LAK on r2SCAN geometries predicts that an O atom (bonded to 1 Ga and 2 Zn; 3.65 Å from the defect) at interstitial H (charge -1; as a hydroxyl; nearest metals Ga at 2.4 Å, In at 2.7 Å, In at 2.8 Å, Zn at 3.0 Å and In at 3.0 Å) in amorphous oxide with a metal composition of In:Ga:Zn = 1:1:2 (remark: such values missed their lab check; a learned potential made the glass; it may ionize in a larger cell; metals trap two of the electrons, and in HSE06 such forms are almost never as stable as charge +1; includes a lasting rearrangement of the glass) has a ¹⁷O quadrupole coupling constant (C_Q) of 3.29 MHz.
PBEsol gives oxygen interstitial impurity at the Σ3 (111)[1-10] symmetric tilt grain boundary of CsCl-type RuAl (one solute atom per 0.62 nm²) (remark: not checked against measurements) a segregation energy of the most favorable segregation site, with respect to an interstitial site in bulk RuAl (negative for binding) of -0.88 eV.
optB88-vdW//rev-vdW-DF2 gives SiClI2(ads) → SiClI(ads) + I(ads) on Si-terminated C54-phase TiSi2(111) (remark: not checked against measurements) a reaction energy for separately adsorbed reactants and products of -0.14 eV.
rev-vdW-DF2 gives Mo(CH2CHCH2)(CO)2 on Mo(321) a minimum Mo-Mo bond length between adsorbate and surface of 2.62 Å, a shortest adsorbate-to-substrate C–Mo bond distance of 2.16 Å, a shortest adsorbate-to-substrate O–Mo bond distance of 2.12 Å, a longest Mo–C bond in the adsorbed species of 2.42 Å, a largest C-C bond length inside the adsorbate of 1.50 Å and a longest C–O bond in the adsorbed species of 1.41 Å.
r2SCAN + transition-state theory with a kT/h prefactor predicts that a silicon dangling bond with three oxygen back bonds near the interface between SiO2 and the polar surfaces of 4H-SiC (4.6 Å into the amorphous SiO2 from interface 1, the Si face, (0001), of 4H-SiC against SiO2, total charge 0, reaction: Si-Cl + H2O → Si-OH + HCl) (remark: one path at one site in one model; an end point may not be fully relaxed; a higher saddle may be missing; the path dips below its end; the products have a lower arrangement; not checked against measurements) has a zero-point-corrected log10 of the reverse reaction rate in s⁻¹ at 125 °C of -4.4 and a zero-point-corrected log10 of the reverse reaction rate in s⁻¹ at 400 °C of 2.9.
B2GP-PLYP-D3(BJ)//ωB97X-D3(BJ) gives gaseous HfO(OH)2 (name: dihydroxooxohafnium) (remark: not checked against measurements) a first vertical ionization energy of 10.38 eV, an adiabatic ionisation potential (AIP) of 9.27 eV, a VEA of 1.22 eV, an adiabatic electron affinity (EA_a) of 1.36 eV and a vertical electron detachment energy of the anion of 1.46 eV.
rev-vdW-DF2 predicts that Sn in place of one Nb atom 4.1 Å below the Si-terminated NbSi2(10-12) surface (remark: this method missed its lab check on pure metals) has an E_sub (Sn replacing Nb, solid α-Sn and solid Nb references) of 4.51 eV.
rev-vdW-DF2 gives the band of the symmetric C-H stretch of CH2 bonded to C and N (the higher in wavenumber of 2 such; one mode per cell) at the reacting site after the step O-H* + Hf(NEtMe)4 → O-Hf(NEtMe)3* + HNEtMe on (101) surface of α-cristobalite SiO2 with 4.9 Q³ silanols/nm² (1.6 nm² cell) (remark: such values missed their lab check in r2SCAN+rVV10; the product may have lower forms) a harmonic frequency of 2862 cm^-1.
ωB97M-V//ωB97X-D3(BJ) predicts that the gas-phase dissociative electron attachment e⁻ + HfCpH2 → HfCpH⁻ + H (remark: not checked against measurements) has a 0 K thermochemical threshold energy of 2.80 eV.
detailed balance with unit sticking on r2SCAN+rVV10//rev-vdW-DF2 predicts that H2O on Cu(111) (remark: the same calculation in rev-vdW-DF2 missed its lab check on binding energies) has a log₁₀ of the desorption rate coefficient in s⁻¹ at 200 °C of 10.2, a log₁₀ of the desorption rate coefficient in s⁻¹ at 300 °C of 10.8 and a log₁₀ of the desorption rate coefficient in s⁻¹ at 400 °C of 11.3.
transition-state theory with Eckart tunneling on r2SCAN-D4//ωB97X-D3(BJ) gives the gas-phase ligand exchange Nb(CH3)3Cl2 + AlH3 → NbH(CH3)2Cl2 + AlH2(CH3) (remark: not checked against measurements; overstated, as the saddle lies below the reactants) a log10 of the bimolecular rate constant in cm³/(molecule·s) at 100 °C (high-pressure limit) of -9.4, a log10 of the bimolecular rate constant in cm³/(molecule·s) at 200 °C (high-pressure limit) of -9.4, a log10 of the bimolecular rate constant in cm³/(molecule·s) at 300 °C (high-pressure limit) of -9.5 and a log10 of the bimolecular rate constant in cm³/(molecule·s) at 400 °C (high-pressure limit) of -9.9.
r2SCAN+rVV10 gives one Xe atom in hydrogenated amorphous silicon carbonitride (SiCN:H) with 21% H (modelled as Si46N32C26H28) (at one cell's bottleneck, centred 2.21 Å from the nearest atom of the undisturbed glass, closest contact Xe to H 2.54 Å, at the transition state) (remark: the glass is a bond-switching model; bonds of the glass change; the gas only turns or shifts at the saddle) a highest harmonic eigenfrequency of the guest with the glass immobilised of 130 cm^-1 and a 2nd highest harmonic vibrational wavenumber of the guest in the rigid glass of 110 cm^-1.
scalar-relativistic MP2 gives an isolated F⁰–Rb⁰ atom pair (lowest electronic state found, classical scattering by the repulsive part of the potential, by centre-of-mass energy) (remark: not checked against measurements) a transport cross section at 100 eV of 2.76 Å², a transport cross section at 300 eV of 1.66 Å², a transport cross section at 1000 eV of 0.811 Å² and a transport cross section at 3000 eV of 0.363 Å².
PBEsol ΔSCF on r2SCAN+rVV10 geometries gives an O atom (in ClMoO2; bonded to Mo, and to Hf of the surface) of the adsorbed product of the step O-H* + MoO2Cl2 → O-MoO2Cl* + HCl on hydroxyl-covered monoclinic HfO2(001) with a bridging OH density of 7.6 × 10¹⁴ cm⁻² (coverage 0.95 per nm²) (remark: its lab check passed, but had no case like this; the product may have lower forms) a binding energy E_b of the oxygen 1s level with respect to the vacuum level of the surface without adsorbates (calibrated to one measured line) of 536.10 eV and a ΔE_B(O 1s) relative to the substrate line of 0.70 eV.
rev-vdW-DF2 gives the NH3 + Cl → NH2 + HCl reaction with all species adsorbed on Co/Si-terminated CoSi(100) a stretched N-H bond length in the TS geometry (bond breaking) of 1.85 Å, a H···Cl distance in the TS geometry (bond making) of 1.35 Å, a rigid-slab imaginary frequency at the first-order saddle point, given as a positive number of 205 cm^-1, a Bader charge on the adsorbate in the transition state (net) of -0.65 e and a change in forward activation energy on including zero-point energy of -0.15 eV.
RPBE//rev-vdW-DF2 gives the reaction Ir(CH2CHCHCH2)Cp(g) + 47/2 N2O(g) → Ir(s) + 9 CO2(g) + 47/2 N2(g) + 11/2 H2O(g) (remark: this method missed its lab check, putting depositions too far uphill) an E_elec(products) − E_elec(reactants) of -58.80 eV, a Δ_rG at 200 °C, p_i = 1 bar for every gas of -69.46 eV, a Δ_rG at 300 °C, p_i = 1 bar for every gas of -71.48 eV and a Δ_rG at 400 °C, p_i = 1 bar for every gas of -73.54 eV.